Computed values

tetragonal Ga2Co5V (space group I4/mmm) by r²SCAN + SOC -> magnetocrystalline anisotropy K -0.0088 MJ/m³, magnetic anisotropy energy (MAE) -0.0010 meV per magnetic atom
HfFeZn2 (space group Cmcm) by r²SCAN + SOC -> magnetocrystalline anisotropy K 1.74 MJ/m³, magnetic anisotropy energy (MAE) 0.67 meV per magnetic atom, μ₀H_a 12 T, magnetic hardness parameter 3.98, upper limit of the energy product 28 kJ/m³
orthorhombic CrAg2BaS4 (space group I222) by r²SCAN + SOC -> magnetocrystalline anisotropy K 0.044 MJ/m³, magnetic anisotropy energy (MAE) 0.052 meV per magnetic atom
tetragonal Co4NbSc3 (space group I4/mmm) by r²SCAN + SOC -> magnetocrystalline anisotropy K -0.030 MJ/m³, magnetic anisotropy energy (MAE) -0.0058 meV per magnetic atom
orthorhombic Fe10NbY (space group Pmmm) by r²SCAN + SOC -> magnetocrystalline anisotropy K 0.044 MJ/m³, magnetic anisotropy energy (MAE) 0.0046 meV per magnetic atom, μ₀H_a 0.069 T, magnetic hardness parameter 0.15, upper limit of the energy product 84 kJ/m³
tetragonal Ga2CuCo (space group P4/mmm) by r²SCAN + SOC -> magnetocrystalline anisotropy K 0.022 MJ/m³, magnetic anisotropy energy (MAE) 0.0067 meV per magnetic atom
orthorhombic Cr2VSi6 (space group C222) by r²SCAN + SOC -> magnetocrystalline anisotropy K 0.018 MJ/m³, magnetic anisotropy energy (MAE) 0.0062 meV per magnetic atom
hexagonal Fe3Y (space group P6_3/mmc) by r²SCAN + SOC -> magnetocrystalline anisotropy K -0.44 MJ/m³, magnetic anisotropy energy (MAE) -0.058 meV per magnetic atom
trigonal Zn3Co8Hf (space group P3m1) by r²SCAN + SOC -> magnetocrystalline anisotropy K 0.93 MJ/m³, magnetic anisotropy energy (MAE) 0.11 meV per magnetic atom, μ₀H_a 2.4 T, magnetic hardness parameter 1.12, upper limit of the energy product 186 kJ/m³
tetragonal Zn2NiMn (space group I4/mmm) by r²SCAN + SOC -> magnetocrystalline anisotropy K 0.28 MJ/m³, magnetic anisotropy energy (MAE) 0.089 meV per magnetic atom, μ₀H_a 0.77 T, magnetic hardness parameter 0.65, upper limit of the energy product 164 kJ/m³
rhombohedral Fe8Mn4GeSi3 (space group R-3m) by r²SCAN + SOC -> magnetocrystalline anisotropy K 0.89 MJ/m³, magnetic anisotropy energy (MAE) 0.081 meV per magnetic atom
triclinic C14H20MnN2O14 (space group P-1) by r²SCAN + SOC -> magnetocrystalline anisotropy K 0.0010 MJ/m³, magnetic anisotropy energy (MAE) 0.0030 meV per magnetic atom